Calculated properties

transition-state theory on rev-vdW-DF2//r2SCAN+rVV10 run on bare Cu(111) surface, 1-octanethiol adsorbed, surface cell area 1.48 nm² (remark: this method missed its lab check on desorption) finished: activation energy of non-dissociative desorption at 250 °C (Arrhenius) = 1.25 eV, log10 k_des (k_des in s⁻¹) for desorption of the intact molecule at 150 °C = 4.2, log10 k_des (k_des in s⁻¹) for desorption of the intact molecule at 250 °C = 7.0, log10 k_des (k_des in s⁻¹) for desorption of the intact molecule at 350 °C = 9.0, log10 k_des (k_des in s⁻¹) for desorption of the intact molecule at 450 °C = 10.3
PBEsol on HSE06 geometries run on α-Al₂O₃, magnesium–vacancy complex (Mg_Al–V_O), 0 charge state, S = 1/2, symmetry close to C1 finished: N↑ − N↓ summed over all Al atoms = 0.50 electrons, N↑ − N↓ summed over all Mg atoms = 0.17 electrons, N↑ − N↓ summed over all O atoms = 0.33 electrons